Computed values

Compound  Space group  Case  Functional  Remark  f-projected spin magnetization within the atom's PAW sphere [electrons]
monoclinic zirconia  -  Hf_Zr–C_O pair, charge +3, spin 1/2, on the O site with 3 Zr at a mean 2.09 Å, about C1 symmetry, nucleus: Zr with 6 O at 2.06 to 2.21 Å and 1 C at 2.33 Å, 2.33 Å from the atom with the most spin  DFT-HSE06  -  0.002
alpha-alumina  #167  Zr_Al–Ge_Al pair, charge +1, spin 1/2, about C3 symmetry, nucleus: Zr with 6 O at 2.04 to 2.08 Å, part of the defect, 2.74 Å from the atom with the most spin  DFT-HSE06  this charge is never the stable one  0.001